Simulation summary

r²SCAN gives Cu2 Pd8 Sn1 (C2/m) a number of 4d electrons per palladium atom in filled states of 9.4, a centroid of the occupied Pd 4d PDOS (EF = 0) of -2.58 eV, a number of 3d electrons per copper atom in filled states of 9.8, a centroid of the occupied Cu 3d PDOS (EF = 0) of -2.02 eV, a number of 5s electrons per tin atom in filled states of 1.3 and a centroid of the occupied Sn 5s PDOS (EF = 0) of -8.25 eV. r²SCAN gives Ge5 Mn3 (P-4n2) a number of 3d electrons per manganese atom in filled states of 5.9, a centroid of the occupied Mn 3d PDOS (EF = 0) of -2.41 eV, a number of 4s electrons per germanium atom in filled states of 1.5, a centroid of the occupied Ge 4s PDOS (EF = 0) of -8.53 eV, a number of 4p electrons per germanium atom in filled states of 2.8 and a centroid of the occupied Ge 4p PDOS (EF = 0) of -3.85 eV.